Simulation summary

1. cubic Fe2GaIr [F-43m, cubic]: r2SCAN formation energy from the elements -0.26 eV per atom
2. chalcopyrite MgP2Sn(110): r2SCAN ionisation energy 5.67 eV
3. monoclinic Ge3Na2Zn [Cm, monoclinic]: r2SCAN total magnetic moment per atom 0.00 Bohr magnetons per atom
4. Zr3BN [Cmcm]: r2SCAN shear modulus 93 GPa, Young modulus 236 GPa